Calculated properties

Compound & Space group & Case & Method & Net spin moment of the cell [μB] & Largest spin moment on one atom [μB] \\
\hline
SnSrCO & P3m1 & nitrogen on the oxygen site, sublattice concentration 1/9 & DFT-PBEsol & 1.001 & 0.090 \\
bismuth tribromide (BiBr$_{3}$) & C2/m & tin on the bismuth site, sublattice concentration 1/8 & rev-vdW-DF2 & 0.999 & 0.254 \\
STO (SrTiO$_{3}$) & R3m & iron on the titanium site, sublattice concentration 1/7 & revPBE & 4 & 3.153 \\
potassium tetrabromoplatinate (K$_{2}$PtBr$_{4}$) & P4/mmm & neutral platinum-on-bromine antisite defect, biaxial ε$_{∥}$ = +2.4%, (001) plane in the ordered lattice's basis, cell size 28 atoms & AM05 & 1 & 0.613 \\